DFT results

Compound; Symmetry; Functional; Volume [Å³ per atom]
S₈TiZr₃; Pmm2; PBE+U; 20.3